Calculated properties

[r²SCAN+D3(BJ)] monoclinic AuAlSSe [Pm, monoclinic]: average distance from the Au site to its 4 nearest neighbors = 2.642 angstrom
[rVV10] monoclinic AuGaSSe [Cm, monoclinic]: average distance from the Au site to its 4 nearest neighbors = 2.543 angstrom
[rVV10] monoclinic Au2Br3Cl [Pm, monoclinic]: average distance from the Au site to its 4 nearest neighbors = 2.590 angstrom
[HSE06] monoclinic Mg2AuInSe4 [Cm, monoclinic]: average distance from the Au site to its 4 nearest neighbors = 2.695 angstrom